DFT results

Compound, Symmetry, Theory, Formation enthalpy [eV/atom]
S₂Sc₅Se₅, "C2/m, No. 12", r²SCAN, -1.97
Sm-Cr-Fe compound Sm₂Cr₂Fe₁₅, "R3̄m, No. 166", r²SCAN, 0.11
Ac₃N₂ (actinium nitride), "R3̄m, No. 166", r²SCAN, -1.00
Tb2Ni2Zn, Immm, r²SCAN, -0.46
Ag₂AsNaSe₄, "I4̄2m, No. 121", r²SCAN+rVV10, -0.32
V₃MoO₆ (vanadium molybdenum oxide), "R3, No. 146", r²SCAN, -2.45
Li₄MnNi₃O₁₆P₄, "Pm, No. 6", r²SCAN+U, -2.33
Sr₇In₃N₂ (strontium indium nitride), "Cmmm, No. 65", r²SCAN, -0.63